DFT results

| compound | symmetry | method | remark | mixing energy relative to Na2S and Na2Se in the Fm-3m structure [meV/atom] |
|---|---|---|---|---|
| Na8Se3S | Pm-3m | DFT (r2SCAN) | doubtful: it includes the strain energy of another functional's geometry | 3 |